Calculated properties

formula, symmetry, case, measured, theory, remark, result
Hg4Se3S, P3221, (10-10) surface, -, r²SCAN+rVV10, -, surface energy per unit area 0.32 J/m2
TaNbW2S8, Pmm2, -, -, HSE06, -, density ρ 6.03 g/cm3; E_hull (compound itself excluded from the hull) 30 meV atom⁻¹
Bi2SeS2, Pnma, "temperature: 600, bands: hse06, carriers: electrons, doping: 19", -, perturbation theory (r²SCAN), -, electronic dielectric constant supplied to AMSET 12.8
antiperovskite Mn3CuN, Pm-3m, -, "Mn3CuN (tetragonal, P4/mmm): ordered moment 2.85 μB (for Mn, Mn I and II sites, approximate)", r2SCAN, the magnetic order is undecided, maximum on-site magnetic moment 3.18 Bohr magnetons; volume magnetization μ0M 2.04 T; magnitude of the spin polarization at the Fermi level 6 %; magnetic energy difference ΔE = E_other − EFM (lowest-energy other order) 2 meV per magnetic atom
AlB2-type TiB2, P6/mmm, -, -, r2SCAN, -, width of the photon-energy interval showing hyperbolic behaviour 0.00 eV; CIELAB chroma 5; color coordinate L* 79; CIE a* 0.00; color coordinate b* 4.7; smallest principal value of ħω_p 3.55 eV
Zr2MgO5(110), Cmcm, -, -, r2SCAN, -, valence band maximum below the vacuum level 6.80 eV
HfTaAlC, P63mc, (20-21) surface, -, r2SCAN, -, surface energy per unit area 2.24 J/m2
LiMnVF6, P321, -, -, r²SCAN+U, the magnetic order is undecided, maximum on-site magnetic moment 4.25 Bohr magnetons; volume magnetization μ0M 0.34 T; magnetic energy difference ΔE = E_other − EFM (lowest-energy other order) -5 meV per magnetic atom
TiVO4, P2/c, -, -, r²SCAN+U, -, heat of formation -2.85 eV/atom
ScLa3Se6, R-3, -, -, a fit to the RPA's screening (on r²SCAN's bands), -, reciprocal screening length 1.20 Å⁻¹
Li2Sn2Se3, C2/c, -, -, a fit to the RPA's screening (on r²SCAN's bands), -, reciprocal screening length 1.13 Å⁻¹
CuRhB, Fdd2, -, -, r2SCAN, -, volume per atom 11.3 Å³ per atom